Calculated properties

Calculations on Mo2O5 (Cccm) with r2SCAN+U yield a volume of 19.9 Å³ per atom.

Calculations on CoSc2VN4 (P-1) with r2SCAN yield a volume of 10.1 Å³ per atom.

With HSE06, we obtain for Na2SnOsO6 (R3, rhombohedral) a theoretical least direct gap of 1.84 eV.

Calculations on CaBi2TeSe3 (R-3m) with r2SCAN yield a volume of 30.6 Å³ per atom.

Calculations on Mn2VF6 (P4_2/mnm, tetragonal) with r2SCAN+U yield a shear modulus of 30 GPa and a Young's modulus of 82 GPa.

With r2SCAN+rVV10, we obtain for CuAu5Se3 (P4/nmm) a net magnetic moment of 0.00 μB per atom.

Calculations on Hf3WN6 (Ibca, orthorhombic) with r2SCAN yield a density of 10.92 g/cm³, an energy above competing phases of 25 meV/atom and a cohesive energy of 7.03 eV/atom.

With HSE06, we obtain for Ca3Ge3V2O12 (Ia-3d, cubic) a theoretical least direct gap of 3.27 eV.

With r2SCAN, we obtain for BaOsO3 (P6_3/mmc, hexagonal) a formation energy of -1.95 eV per atom.

With r2SCAN, we obtain for PbBi2MgO8 (P-42_1m, tetragonal) a bulk modulus of 142 GPa.

Calculations on Ni2HfO4 (P2/c, monoclinic) with r2SCAN+U yield a formation energy of -2.34 eV per atom.

Calculations on RuSi2O7 (P2) with r2SCAN+rVV10 yield a density of 3.41 g/cm³, an energy above competing phases of 82 meV/atom, a cohesive energy of 5.76 eV/atom and a states at Fermi level of 0.15 per eV per atom.

With r2SCAN+rVV10, we obtain for arsenopyrite-type RhP2 an energy given off on taking up O2 of 5.53 eV per molecule and a mass that the first step takes up as O2 of 36.4 %.

With r2SCAN+rVV10, we obtain for the KNbSe2 (11-20) surface (R3m, rhombohedral) an ionization potential of 2.90 eV.

With r2SCAN+rVV10, we obtain for YAgTa2Te6 (P-1, triclinic) a volume of 27.9 Å³ per atom.

With r2SCAN+rVV10, we obtain for Y2Ni2S5 (P3, trigonal) a density of 4.11 g/cm³, an energy above competing phases of 64 meV/atom, a cohesive energy of 5.27 eV/atom and a states at Fermi level of 0.09 per eV per atom.

With r2SCAN, we obtain for Cr4Co11H15 (I4/m) a formation energy of 0.09 eV per atom.

With PBEsol, we obtain for Ca2NiCoN2 (P4_2/mnm, tetragonal) a shear modulus of 61 GPa and a Young's modulus of 155 GPa.

With r2SCAN+rVV10, we obtain for Zr2PtSb4 (C2/m, monoclinic) a volume of 23.3 Å³ per atom.

With r2SCAN, we obtain for NiInGe (P2_1/m, monoclinic) a density of 7.73 g/cm³, an energy above competing phases of 89 meV/atom, a cohesive energy of 3.74 eV/atom and a states at Fermi level of 0.40 per eV per atom.

Calculations on Hg2Zn3Te5 (P3221) with r2SCAN+rVV10 yield a formation energy of -0.28 eV per atom.

With r2SCAN+U, we obtain for CoTaO4 (I4_1md, tetragonal) a shear modulus of 104 GPa and a Young's modulus of 269 GPa.

Calculations on Hf2TaO4H4 (P2_1/m, monoclinic) with HSE06 yield a theoretical band gap of 0.00 eV.

With HSE06, we obtain for Fr2Te (Pnma, orthorhombic) a theoretical band gap of 2.08 eV.

With r2SCAN, we obtain for Mg2MoO5 (Cc) a formation energy of -2.54 eV per atom.

Calculations on RbTlFeCrVO5(PO4) (C2/m, monoclinic) with r2SCAN+U yield a bulk modulus of 45 GPa.

Calculations on RuNb2O6 (Pbcn, orthorhombic) with r2SCAN yield a formation energy of -2.36 eV per atom.

With r2SCAN, we obtain for In2RuO5 (Cc, monoclinic) a largest atomic moment of 0.97 μB and a magnetisation of 0.00 T.

Calculations on ZrCrFe (Cmcm) with r2SCAN yield a formation energy of 0.01 eV per atom.

Calculations on FeAlRh2O6 (Cm, monoclinic) with r2SCAN+U yield a theoretical least direct gap of 1.46 eV.

With r2SCAN, we obtain for the ZnAl2O4 spinel (100) surface an ionization potential of 6.10 eV.

With r2SCAN, we obtain for TaCo6Zn (Fm-3m, cubic) a density of 10.58 g/cm³, an energy above competing phases of 177 meV/atom, a cohesive energy of 4.65 eV/atom and a states at Fermi level of 0.83 per eV per atom.